First-principles data

Within r²SCAN-D4/SMD//B3LYP-D4 with no outer waters, the aqueous conversion of [Sb(C2O4)(OH)(H2O)] (distorted seesaw, singlet, ligand bound by 2 carboxyl O) to [Sb(C2O4)(OH)] (trigonal pyramidal, singlet, ligand bound by 2 carboxyl O) (balanced by liquid water; ligand, in any protonation state: oxalate) (remark: not checked against measurements) is found to have a standard Gibbs energy change at 25 °C of 13.1 kJ/mol.

Within ωB97M-V/SMD//B3LYP-D4 with 12 explicit outer waters and a learned potential's vibrations, the aqueous conversion of [Cu(C2H3N3)(OH)] (linear, singlet, ligand bound by 1 ring N, protonated at ring N) to [Cu(C2H2N3)(H2O)] (linear, singlet, ligand bound by 1 ring N) (balanced by liquid water; ligand, in any protonation state: 1,2,4-triazole) (remark: not checked against measurements; unsure by about 10 kJ/mol) is found to have a standard Gibbs energy change at 25 °C of 3.0 kJ/mol.

Within ωB97M-V/SMD//B3LYP-D4 with no outer waters, the aqueous conversion of [Co(NH3)3(H2O)3]²⁺ (octahedral, quartet) to [Co(NH3)3(H2O)3]²⁺ (octahedral, doublet) (remark: not checked against measurements) is found to have a standard Gibbs energy change at 25 °C of 36.2 kJ/mol.

the aqueous conversion of [MoF3(OH)(H2O)2] (distorted octahedral, triplet) to [MoF3(OH)(H2O)] (trigonal bipyramidal, triplet) (equation balanced using liquid H2O) was studied in LC-ωPBE-D3(BJ)/SMD//B3LYP-D4 with no outer waters (remark: not checked against measurements), where its standard Gibbs energy change at 25 °C equals 21.6 kJ/mol.

Within ωB97M-V/SMD//B3LYP-D4 with no outer waters, the aqueous conversion of [Ge(C6H4O2)(OH)2(H2O)] (trigonal bipyramidal, singlet, ligand bound by 2 phenolic O) to [Ge(C6H5O2)(OH)3] (tetrahedral, singlet, ligand bound by 1 phenolic O, protonated at phenolic O) (balanced by liquid water; ligand, in any protonation state: catecholate) (remark: not checked against measurements) is found to have a standard Gibbs energy change at 25 °C of 7.3 kJ/mol.

Within ωB97M-V/SMD//B3LYP-D4 with no outer waters, the aqueous conversion of [LaCl(OH)(H2O)7]⁺ (capped square antiprismatic, singlet) to [LaCl(OH)(H2O)5]⁺ (pentagonal bipyramidal, singlet) (equation balanced using liquid H2O) (remark: not checked against measurements) is found to have a standard Gibbs energy change at 25 °C of -12.7 kJ/mol.

Within LC-ωPBE-D3(BJ)/SMD//B3LYP-D4 with no outer waters, the aqueous conversion of [Ti(NO2)(OH)3(H2O)] (distorted octahedral, singlet, ligand bound by 2 O) to [TiO(NO2)(OH)(H2O)3] (octahedral, singlet, ligand bound by 1 O) (balanced by liquid water; ligand, in any protonation state: nitrite) (remark: not checked against measurements) is found to have a standard Gibbs energy change at 25 °C of 22.3 kJ/mol.

Within LC-ωPBE-D3(BJ)/SMD//B3LYP-D4 with no outer waters, the aqueous conversion of [Ti(OH)(H2O)5]³⁺ (octahedral, singlet) to [Ti(OH)(H2O)6]³⁺ (pentagonal bipyramidal, singlet) (balanced by liquid water) (remark: not checked against measurements) is found to have a standard Gibbs energy change at 25 °C of 20.9 kJ/mol.

Within ωB97M-V/SMD//B3LYP-D4 with no outer waters, the aqueous conversion of [TiF2(OH)2(H2O)2] (distorted octahedral, singlet) to [TiOF2(H2O)2] (square pyramidal, singlet) (equation balanced using liquid H2O) (remark: not checked against measurements) is found to have a standard Gibbs energy change at 25 °C of 17.2 kJ/mol.

the aqueous conversion of [Fe(NO3)(OH)(H2O)4]⁺ (octahedral, sextet, ligand bound by 1 O) to [Fe(NO3)(OH)(H2O)3]⁺ (octahedral, sextet, ligand bound by 2 O) (balanced by liquid water; ligand, in any protonation state: nitrate) was studied in LC-ωPBE-D3(BJ)/SMD//B3LYP-D4 with no outer waters (remark: not checked against measurements; a structure keeps a stray imaginary mode), where its standard Gibbs energy change at 25 °C equals -4.7 kJ/mol.

the aqueous conversion of [Cu(H2O)4]⁺ (tetrahedral, singlet) to [Cu(H2O)3]⁺ (T-shaped, singlet) (equation balanced using liquid H2O) was studied in PBE0-D3(BJ)/SMD//B3LYP-D4 with no outer waters (remark: not checked against measurements), where its standard Gibbs energy change at 25 °C equals -3.8 kJ/mol.

the aqueous conversion of [Cd(H2PO4)(H2O)5]⁺ (octahedral, singlet, ligand bound by 1 phosphoryl O, protonated at phosphoryl O ×2) to [Cd(H2PO4)(H2O)6]⁺ (pentagonal bipyramidal, singlet, ligand bound by 1 phosphoryl O, protonated at phosphoryl O ×2) (balanced by liquid water; ligand, in any protonation state: phosphate) was studied in PBE0-D3(BJ)/SMD//B3LYP-D4 with no outer waters (remark: not checked against measurements), where its standard Gibbs energy change at 25 °C equals 19.7 kJ/mol.

the aqueous conversion of [Ni(C6H6O7)(H2O)3] (octahedral, triplet, ligand bound by 1 alcohol OH and 2 carboxyl O, protonated at carboxyl O and coordinated alcohol O) to [Ni(C6H6O7)(H2O)4] (octahedral, triplet, ligand bound by 1 alcohol OH and 1 carboxyl O, protonated at carboxyl O and coordinated alcohol O) (balanced by liquid water; ligand, in any protonation state: citrate) was studied in LC-ωPBE-D3(BJ)/SMD//B3LYP-D4 with no outer waters (remark: not checked against measurements), where its standard Gibbs energy change at 25 °C equals 20.4 kJ/mol.

the aqueous conversion of [WO2Cl2(OH)(H2O)]⁻ (distorted octahedral, singlet) to [WO2Cl2(OH)]⁻ (square pyramidal, singlet) (balanced by liquid water) was studied in PBE0-D3(BJ)/SMD//B3LYP-D4 with no outer waters (remark: not checked against measurements), where its standard Gibbs energy change at 25 °C equals 1.1 kJ/mol.

the aqueous conversion of [ZnCl2(H2O)2] (tetrahedral, singlet) to [ZnCl2(H2O)3] (trigonal bipyramidal, singlet) (equation balanced using liquid H2O) was studied in ωB97M-V/SMD//B3LYP-D4 with no outer waters (remark: not checked against measurements), where its standard Gibbs energy change at 25 °C equals 2.5 kJ/mol.

the aqueous conversion of [VF3(H2O)3]⁻ (octahedral, quartet) to [VF3(H2O)2]⁻ (square pyramidal, quartet) (equation balanced using liquid H2O) was studied in ωB97M-V/SMD//B3LYP-D4 with no outer waters (remark: not checked against measurements), where its standard Gibbs energy change at 25 °C equals 16.0 kJ/mol.